Simulation summary

Crystal; Space group; Functional; Remark; Energy of formation [eV per atom]
Bi2SbTe4; #74; AM05; doubtful: it includes the strain energy of another functional's geometry; -0.13
TlCdCrCl6; #149; PBEsol; -; -1.12
ScPdNi4; #216; PBEsol; -; -0.39
GaB2As2Sb; #44; HSE06; doubtful: it includes the strain energy of another functional's geometry; 0.09
Mg2Zn2SiGeO8; #8; PBEsol; -; -2.10
Zn2SnSiN4; #31; AM05; doubtful: it includes the strain energy of another functional's geometry; -0.52
Na3Ag2AuC6; #12; rev-vdW-DF2; doubtful: it includes the strain energy of another functional's geometry; 0.34
CaCu2GeS4; #121; r2SCAN+rVV10; -; -0.93
Ge3Sn5; #121; LDA; doubtful: it includes the strain energy of another functional's geometry; 0.04
zircon-type scandium arsenate; -; SCAN; doubtful: it includes the strain energy of another functional's geometry; -2.53
Cs2MgSn; #63; HSE06; -; -0.18
Cs2Sb; #62; LDA; doubtful: it includes the strain energy of another functional's geometry; -0.48
Cu2ZnCl4; #121; PBEsol; -; -0.75
Hf2Ti4In3; C2/m; r2SCAN; -; -0.19
CaPt2AlGe; #129; HSE06; -; -1.01
ScAg3Zn2; P63/mmc; HSE06; doubtful: it includes the strain energy of another functional's geometry; -0.15